crystal & system & functional & remark & Bader partial charge on the reacting O atom in the transition-state structure [e] & Bader partial charge on the reacting H atom in the transition-state structure [e] & Bader partial charge on the reacting Ru atom in the transition-state structure [e] & Bader partial charge on the reacting C atom in the transition-state structure [e] \\
\hline
a-SiO$_2$ slab with 4.1 surface OH per nm² & reaction O-H* + Ru(EtCp)2 → O-Ru(EtCp)* + EtCpH (Ru(EtCp)2 = bis(ethylcyclopentadienyl)ruthenium) at a full inhibitor layer of trimethoxy(phenyl)silane (bound by SiPh(OMe)3 + H* → SiC8H11O2* + CH4O; 2.1 per nm²), less one molecule per cell,, 1.45 nm² cell & r²SCAN+rVV10 & one patch of a glass that a learned potential made; the reference layer relaxed to a lower form; the slab has a lower form & -1.57 & 0.22 & 0.80 & -0.10 \\